Computed values

| crystal | symmetry | case | method | remark | result |
|---|---|---|---|---|---|
| CaGa6Ni2Pd2 | Amm2 | - | DFT-r2SCAN | - | average distance from Ni to its 8 nearest neighbors 2.517 Å |
| (110) AlNaSe2 surface | I-42d | film thickness 7.0 Å | revTPSS | - | IP 5.47 eV |
| AlPSiS | - | neutral Si vacancy in a sheet, 48-atom cell | DFT-r2SCAN | doubtful | electron affinity 5.60 eV |
| (100) CsHgNaTe2 surface | I-4m2 | film thickness 11.9 Å | MGGAC | - | IP 4.64 eV |